Calculated properties

TiCrAl (space group Amm2)
functional: DFT (r2SCAN)
average QTAIM charge of Ti: 1.08 e
average QTAIM charge of Cr: -0.78 e
average QTAIM charge of Al: -0.30 e

Li$_{5}$FeSi$_{2}$O$_{8}$ (space group C2)
functional: hybrid DFT (HSE06)
magnitude of the largest Fe magnetic moment within atomic spheres: 3.84 μB
magnitude of the largest O magnetic moment within atomic spheres: 0.14 μB

Mg$_{6}$Ir$_{2}$Cu (space group P$\bar{3}$m1)
functional: DFT (r2SCAN)
N(E$_{F}$): 0.41 per eV per atom

FeV3O8 (space group C2)
functional: r²SCAN+U
Fe 3d PDOS per atom integrated over occupied states: 5.7
mean energy of the filled iron 3d states measured from the valence band edge: -7.27 eV
V 3d PDOS per atom integrated over occupied states: 3.0
mean energy of the filled vanadium 3d states measured from the valence band edge: -5.03 eV
O 2p PDOS per atom integrated over occupied states: 4.9
mean energy of the filled oxygen 2p states measured from the valence band edge: -4.72 eV

hexagonal ErMnO$_{3}$ (space group P6$_{3}$cm)
functional: hybrid DFT (HSE06)
remark: 4f levels left out
theoretical minimum direct band gap: 2.64 eV
experiment: band gap = 1.6 eV (hexagonal, approximate value, p-type)

BaSr$_{5}$Zn$_{6}$ (space group Cmmm)
functional: DFT (r2SCAN)
hyperbolic bandwidth: 0.00 eV
average interband dielectric loss factor ε″ over the 800–2500 nm band: 28

Pd$_{2}$P$_{2}$O$_{7}$ (space group C2/m)
functional: DFT (r2SCAN)
elastic stiffness constant C$_{46}$: 53.9 GPa

Mg$_{5}$PdZn$_{2}$ (space group I4/mcm)
functional: DFT (r2SCAN)
first-neighbor distance r(Zn–Zn): 2.47 Å
d$_{NN}$(Mg–Zn): 2.74 Å
d$_{NN}$(Mg–Pd): 2.84 Å

AgRh2Te4 (space group Fd-3m)
functional: r²SCAN+rVV10
N(E$_{F}$): 0.41 per eV per atom

CeDyS$_{3}$ (space group Pnma)
functional: r²SCAN shifted to the HSE06 gap
refractive index along the a axis at 589 nm: 2.68
refractive index for 589 nm light polarised parallel to the b-axis: 2.65
refractive index for 589 nm light polarised parallel to the c-axis: 2.65

PbPtCl$_{6}$ (space group R$\bar{3}$m)
functional: r²SCAN+rVV10
Bader volume averaged over Pb sites: 25.9 Å³
Bader volume averaged over Pt sites: 14.1 Å³
Bader volume averaged over Cl sites: 28.7 Å³

Mg$_{3}$MnTa$_{3}$N$_{8}$ (space group R$\bar{3}$m)
functional: DFT (r2SCAN)
ħω_p: 2.74 eV
v$_{F}$,rms: 4.44 ×10⁵ m/s
resistivity–mean free path product (ρλ): 30.2 ×10⁻¹⁶ Ω m²
smallest intraband plasma frequency: 1.68 eV
largest principal plasma frequency: 3.14 eV
product of bulk resistivity and mean free path (ρ$_{0λ}$) along the optimal axis: 23.4 ×10⁻¹⁶ Ω m²